DFT results

compound  symmetry  system  method  calculated band gap [eV]
rhombohedral Al₂CNOSc  R3̄m  -3% axial strain in the [112̄0] direction  LDA  0.00
monoclinic Al₃InP₂Sb₂  Cm  -  HSE06  1.14